Compound; Symmetry; Case; Theory; Remark; Result
amorphous GaZnO_x (Ga/Zn = 2/1); -; "H atom (neighbours Ga at 1.69 Å (which has 4 O), Zn at 2.02 Å (3 O), Ga at 2.10 Å (4 O); nearest O at 2.43 and 2.45 Å) at an O vacancy with one H 2.0 Å away (charge -1; as H on metal; the missing O was bonded to 2 Ga and 2 Zn; the metals nearest to the vacant site are Ga at 1.5 Å, Zn at 1.6 Å, Ga at 2.0 Å, Zn at 2.7 Å and Zn at 2.8 Å)"; r2SCAN; "such values missed their lab check, which had only other elements; a learned potential made the glass; metals trap two of the electrons"; "C_Q (e²qQ/h) of ²H 0.038 MHz; EFG asymmetry parameter η 0.36"
O2 molecule at an interstitial site in amorphous InGaZnO with an In:Ga:Zn ratio of 2:1:3; -; at a site beside a void where it rests at charge 0 as a triplet O2 molecule, with O bonded to no metal, and O bonded to Zn at 2.39 Å, Fermi level at the conduction band minimum, against O2 gas; r2SCAN; "a learned potential made the glass; not checked against measurements, and a related check on crystals missed; without dispersion; one site in one model"; ΔEf (charge -2) 0.07 eV
(benzene)(1,3-cyclohexadiene)ruthenium adsorbed on bare Mo(110); -; coverage 0.89 per nm², intact; rev-vdW-DF2; "the same calculation in r2SCAN+rVV10 missed its lab check; partly dissociated, with a bond stretched by over 18%"; E_ads (negative for stable adsorption) -4.13 eV
amorphous GaZnO_x (Ga/Zn = 1/2); -; "O atom (of a hydroxyl; neighbours Zn at 2.04 Å (which has 4 O), Zn at 2.05 Å (4 O), Zn at 2.12 Å (4 O); H at 0.979 Å; 0.98 Å from the defect) at interstitial H (charge +1; as a hydroxyl; nearest metals Zn at 2.3 Å, Zn at 2.4 Å, Ga at 2.5 Å, Zn at 2.5 Å and Zn at 2.5 Å)"; HSE06 on r2SCAN geometries; "such values missed their lab check; a learned potential made the glass"; "nuclear quadrupole coupling constant C_Q of ¹⁷O -5.24 MHz; EFG asymmetry parameter η 0.59"
wet-etch step in which H3PO4 in water breaks the Ga-As bond of the GaAs cluster model Ga(OH)2(H2O)-AsH2; -; 3 further explicit waters, etchant at 1 mol/L, a path on which the metal first binds the new group; ωB97M-V/SMD//B3LYP-D4; "this method missed its lab check; includes the metal's uptake of water; the metal may hold too few waters"; G(INT2) − G(separated reactants) at 25 °C (bond intact, new non-aqua ligand on the metal) -5.3 kJ mol⁻¹
hexagonal C2SiTi3; P6_3/mmc, no. 194; V_C–H complex, H next to 6 Ti, including the vacancy's formation, H taken from H2 gas, removed C referred to the pure element; r2SCAN+rVV10 on rescaled r2SCAN geometries; not checked against measurements; "energy of solution ΔE_sol (ZPE not included) 1.82 eV; zero-point-corrected dissolution energy (zero-point term from r²SCAN) 1.84 eV"
ferroelectric Bi2O9SrTa2; -; Co interstitial (Co_i); HSE06; "a lower state may be missing; a further charge may be stable; this method missed its lab check"; "maximum stable charge state 5 e; lowest charge state that is stable 0.00 e"
a-InGaZnO (In:Ga:Zn = 2:1:1); -; "O atom (neighbours In at 2.05 Å (which has 4 O), In at 2.07 Å (5 O), In at 2.12 Å (5 O); 2.22 Å from the defect) at an O vacancy (charge +2; the missing O was bonded to 2 In and 2 Ga; nearest metals In at 2.2 Å, In at 2.5 Å, Ga at 2.5 Å, Ga at 2.6 Å and In at 3.0 Å), 1 eV broadening, energy scale calibrated to ZnO's measured peak"; r2SCAN with a full core hole; "such values missed their lab check; a learned potential made the glass; includes a lasting rearrangement of the glass"; "O K-edge absorption threshold (taken at a cross-section of 0.25 Mb) 531.43 eV; O K-edge absorption centroid position in the 528–548 eV window 538.51 eV; energy of the 1st of 3 peaks in the oxygen K-edge X-ray absorption spectrum 532.9 eV; O K-edge NEXAFS peak energy (2nd peak out of 3) 538.6 eV; oxygen K-edge NEXAFS peak position (3rd peak out of 3) 546.3 eV"
the intermediate in the aqueous cleavage of the Si-N bond of SiH(OH)2-NHSiH3 (a cluster model of silicon nitride) by HF with HCl; -; "3 further explicit waters, etchant at 1 mol/L, its parts already together, associative path; at this point: adduct"; B3LYP-D4/C-PCM; -; "r(Si–N_leaving) 2.069 Å; new-bond length d(Si–F) 1.692 Å; angle θ between the newly formed bond and the bond to the leaving group (LG) 176 degrees"
Mo at the bcc W Σ5 (310)[001] symmetric tilt GB; -; one solute atom per 0.79 nm²; r2SCAN; not checked against measurements; free surface segregation energy E_seg (bulk W substitutional reference, most stable site on either fracture surface, exothermic negative) -0.44 eV
2H-AlN; -; Ge–N complex (Ge_Al–N_i), charge +1, spin 1/2, about Cs symmetry, nucleus: N with 1 Ge at 1.84 Å and 3 Al at 1.89 to 1.94 Å, 2.82 Å from the atom with the most spin, mean of 2 alike; r2SCAN on HSE06 geometries; -; "¹⁴N nuclear quadrupole coupling constant 1.99 MHz; net unpaired spin inside the atomic Voronoi polyhedron 0.016 electrons"
an adlayer of Me-amd on Al/Cu-terminated η2-CuAl(001) (axes b < c < a); -; 1.23 nm² cell, Me-amd: N,N'-dimethylacetamidinate; rev-vdW-DF2; not checked against measurements; "coverage-dependent average formation energy per adsorbate, θ = 0.8 nm⁻², relative to CH4, NH3 and H2 in the gas phase 2.12 eV; coverage-dependent average formation energy per adsorbate, θ = 1.6 nm⁻², relative to CH4, NH3 and H2 in the gas phase 2.18 eV; coverage-dependent average formation energy per adsorbate, θ = 2.4 nm⁻², relative to CH4, NH3 and H2 in the gas phase 2.26 eV; coverage-dependent average formation energy per adsorbate, θ = 3.2 nm⁻², relative to CH4, NH3 and H2 in the gas phase 2.49 eV; coverage-dependent average formation energy per adsorbate, θ = 4.1 nm⁻², relative to CH4, NH3 and H2 in the gas phase 3.06 eV"
5-atom Pd cluster on bare β-Si3N4(0001); -; lowest form found, unreacted with the surface; rev-vdW-DF2; "the same calculation in r2SCAN+rVV10 missed its lab check; the surface is metastable, as it has a lower form"; "binding energy per atom relative to isolated adatoms (positive = bound) -0.10 eV; E_detach (one atom to an isolated adatom) -0.16 eV; formation energy per atom relative to the bulk metal 0.08 eV; mean adsorption energy per atom relative to free atoms (positive = exothermic) 3.95 eV; E_frag (3 + 2 atoms, fragments adsorbed) -0.63 eV"
bare monoclinic ZrO2(-111); -; "surface Zr atom (bonded to 6 O, and to Cl of the adsorbate; 1.3 Å below the adsorbate-free surface's top heavy atom; one of 2 alike) beside reacted SiH3Cl (split into SiH3 (on O) and Cl (on Zr)), coverage 0.75 per nm²"; r2SCAN+rVV10; other products may be lower; "smallest bonded Zr–O distance 2.06 Å; largest bonded Zr–O distance 2.22 Å; r(Zr_surf–Cl_ads) 2.59 Å"
non-crystalline Ga2O3; -; "Ga atom (bonded to 6 O; 2.33 Å from the defect) at interstitial H (charge +1; as a hydroxyl; nearest metals Ga at 2.3 Å, Ga at 2.4 Å, Ga at 2.7 Å, Ga at 2.7 Å and Ga at 3.0 Å)"; LAK on r2SCAN geometries; "such values missed their lab check; a learned potential made the glass"; nuclear quadrupole coupling constant C_Q of ⁷¹Ga -17.3 MHz
the aqueous cleavage of the Si-O bond of Si(OSiH3)(OH)F-OSiH3 (a cluster model of SiO2) by H3PO4; -; 3 further explicit waters, etchant at 1 mol/L, associative path; LC-ωPBE-D3(BJ)/SMD//B3LYP-D4; "this method missed its lab check; a structure keeps a stray imaginary mode"; free-energy difference at 25 °C (first intermediate, an adduct, minus separated reactants) 28.3 kJ mol⁻¹
interstitial F in the subsurface of Si-terminated Mo3Si(110); -; the most weakly bound atom of an adsorbed layer of 10.3 F atoms/nm² (7 per cell), with the others left on the surface, most stable site up to 2.15 Å deep; RPBE on rescaled rev-vdW-DF2 geometries; "the same calculation in rev-vdW-DF2 missed its lab check on pure metals; reference state: metastable, as a structure with another adatom moved lies lower"; energy relative to adsorbed F 4.98 eV
cubic ordered AlSb0.75As0.25; P-43m, no. 215; Sr on the Al site (Sr_Al), an ordered alloy; r2SCAN+rVV10 with HSE06 band edges; "spin-orbit coupling matters here, and is left out; this method missed its lab check"; "(0/-1) acceptor level above the valence band 0.55 eV; (0/-1) acceptor level below the conduction band 0.87 eV"
an extra Ge atom in amorphous Ta4N; -; relaxed from the largest voids, mean over sites; PBEsol on r2SCAN geometries; "the same calculation in r2SCAN missed its lab check; a learned potential made the glass; other atoms move most in some hops; single hops understate the barrier to diffusion"; "minimum single-hop barrier 2.05 eV; saddle-point solution energy of the lowest-barrier hop vs. bulk Ge 0.87 eV"
trigonal FOY; -; Au interstitial (Au_i); r2SCAN with HSE06 band edges; "a lower state may be missing; the guest may have taken a host atom's site; such peaks were too low in GaN"; peak photon energy emitted if hole capture by the -1 charge state is radiative 1.90 eV
Co at the Σ5 (001) twist grain boundary in fcc Cu; -; substituting for Cu, 3.13 solute atoms per nm²; LDA + Landauer transport; "the same calculation in r2SCAN missed its lab check on pure metals' clean boundaries; the functionals differ widely on the added resistance; what a magnetic solute adds depends strongly on the functional; may not be converged"; "additional specific resistance due to the solute 0.235 fΩ m²; specific resistance 0.395 fΩ m²; electron reflection coefficient R (mean) 30.5 %; area-normalised Landauer conductance, G/A 0.7715 ×10¹⁵ S/m²"
a Si dangling bond (backed by two C and one O) near the interface of SiO2 on 3C-SiC(001); -; 0.8 Å into the 3C-SiC from interface 1, total charge 0, reaction: Si• + H2O → Si-OH + H; LC-ωPBE; "one path at one site in one model; the bonds that change differ from those named; the products have a lower arrangement; not checked against measurements"; EFS − EIS 1.58 eV
zinc blende AlN co-doped with 12.5% B and 12.5% Gd on the cation sites; -; stress-free, one quasi-random Al36B6Gd6N48 cell; r2SCAN; "the same calculation in HSE06 missed its lab check; 4f levels left out"; theoretical bandgap energy (counting any defect levels) 2.71 eV
CH3CH(CH3)OH(ads) → CH3CH(CH2)OH(ads) + H(ads) on Ru(0001) at a CH2CHCHCH2 precoverage of 2.0 nm⁻²; -; 1.02 nm² cell; rev-vdW-DF2; -; "TS C···H distance (bond cleavage) 1.49 Å; magnitude of the TS imaginary frequency with the slab atoms held fixed 953 cm⁻¹; q_Bader(ads) at the TS -0.19 e; zero-point energy correction to the forward activation energy -0.16 eV"
amorphous InZnO_x (In/Zn = 1/2); -; "In atom (bonded to 6 O; 3.84 Å from the defect) at an O vacancy (charge 0; the missing O was bonded to 2 In and 2 Zn; nearest metals Zn at 2.1 Å, Zn at 2.2 Å, In at 2.3 Å, In at 2.6 Å and Zn at 3.3 Å)"; HSE06 on r2SCAN geometries; "such values missed their lab check, which had only other elements; a learned potential made the glass"; ¹¹⁵In nuclear quadrupole coupling constant (C_Q) 141 MHz
(2×1)-reconstructed Si(001) slab with the remaining surface sites capped by H atoms; -; "reaction GeCl3* + H* → GeCl2* + HCl(g) (elimination from an adsorbed fragment; the group's Cl leaves with the other site's H) at the two atoms of one dimer (Si-GeCl3 and Si-H), 2.36 nm² cell"; HSE06-D3(BJ)//r2SCAN+rVV10 with a CCSD(T) cluster correction; "not checked against measurements; the saddle may be that of another motion"; reaction barrier 3.04 eV
second transition state in the aqueous cleavage of the Al-N bond of Al(NH2)2(NH3)-NHAl(NH2)2(NH3) (a cluster model of AlN) by H2O2 (keeping its O-O bond); -; "3 further explicit waters, etchant at 1 mol/L, a path on which the metal first binds the new group; at this point: Al-N breaks"; B3LYP-D4/C-PCM; -; "r(Al–N_leaving) 2.925 Å; modulus of the imaginary frequency ωi 161 cm⁻¹"
amorphous In-Ga-Zn oxide (In:Ga:Zn = 4:2:3); -; "O atom (neighbours Zn at 1.92 Å (which has 3 O), Ga at 2.10 Å (5 O), In at 2.10 Å (5 O), In at 2.58 Å (6 O); 3.3 Å from the defect) at an O vacancy (charge 0; the missing O was bonded to 1 In, 1 Ga and 1 Zn; nearest metals Ga at 1.5 Å, In at 1.7 Å, Zn at 2.3 Å, In at 3.2 Å and Zn at 3.4 Å), 1 eV broadening, energy scale calibrated to ZnO's measured peak"; r2SCAN with a full core hole; "not checked against measurements; a learned potential made the glass"; "O K-edge absorption intensity at the top of peak 1 of 3 (as a cross section) 1.06 Mb; σ_abs at O K-edge peak 2 of 3 0.73 Mb; photoabsorption cross-section σ at the 3rd of 3 O K-edge peaks 0.79 Mb"
a-Ga-Zn-O (Ga:Zn = 1:1) containing an Cl_i defect; -; mean over sites; r2SCAN; "a learned potential made the glass; not checked against measurements; a lower hop is often missed; one hop doesn't show how mobile it is"; lowest energy barrier for one Cl jump between sites at charge state -1 1.30 eV
amorphous InGaO_x (In/Ga = 1/2); -; nearest metal to an H on metal at interstitial H (charge -1); LAK ΔSCF on r2SCAN geometries; "not checked against measurements; a learned potential made the glass; some sites include a lasting rearrangement of the glass; most sites probably have a lower form"; "1-standard-deviation spread of the Ga 2p XPS chemical shift over the 22 sites at which that atom is gallium 0.23 eV; 1-standard-deviation spread of the In 3d XPS chemical shift over the 10 sites at which that atom is indium 0.33 eV"
ScSi(010) slab with one S atom substituted at the Si site 5.4 Å below its Sc-terminated surface; -; axes c < a < b; rev-vdW-DF2; "this method missed its lab check on pure metals; run without spin, though it may be magnetic"; ΔE for host + H2S(g) → host with S replacing one Si + H2(g) + Si(s) -0.68 eV
single Ti adatom on a free-standing pristine 1T-PtS2 monolayer; -; -; RPBE on r2SCAN+rVV10 geometries; "not checked against measurements; may not be converged; a trap on the path costs more to leave"; activation energy for penetration of the sheet from the site where it lands 0.38 eV